monoclinic Ni4PtFe3 [C2/m], ε_biax = -1.5% in the (010) plane by TM → net magnetic moment μ 1.42 Bohr magnetons per atom
orthorhombic VOBr2 [Immm], ISPIN = 1 by LDA (remark: doubtful: it includes the strain energy of another functional's geometry) → energy difference E − E_FM (reference initialized as FM) -11.17 meV per V atom